a shorted capacitor of polar (Pca21) Hf0.5Zr0.5O2 (001) between Ti-ended TiN(111) electrodes, 8 cation planes thick, ordered alloy, rock-salt TiN strained to fit the film, abrupt single-domain model, polarization counted from cubic fluorite, polarized from bottom to top, with one added H atom between cation planes 4 and 5 from the bottom, one per 79 Å², neutral cell by spin-polarized r2SCAN+rVV10 on geometries relaxed without spin (remark: not checked against measurements; the film became distorted at an interface) -> formation energy of the added H (relative to H2 at 0 K, uncorrected) 2.09 eV
ferroelectric Pca2_1 Hf0.5Zr0.5O2(001) film sandwiched between Mo(110) electrodes under short-circuit conditions, 8 cation monolayers, ordered alloy, bcc Mo electrodes strained to the film's in-plane lattice, abrupt single-domain, P up relative to a cubic fluorite reference, one H added between cation planes 2 and 3 numbered from the bottom, 1 per 79 Å², neutral supercell by LDA on r2SCAN+rVV10 geometries (remark: not checked against measurements) -> formation energy of the added H (relative to H2 at 0 K, uncorrected) 0.81 eV
a shorted capacitor of wurtzite Al0.67Sc0.33N (0001) between Pt(111) electrodes, 8 cation planes thick, ordered alloy with zigzag chains of the rarer cation, fcc Pt strained to fit the film, abrupt single-domain model, polarized from bottom to top, with one added H atom in the layer of cation plane 5 from the bottom, one per 55 Å², neutral cell by LDA on r2SCAN+rVV10 geometries (remark: not checked against measurements) -> formation energy of the added H (relative to H2 at 0 K, uncorrected) 0.28 eV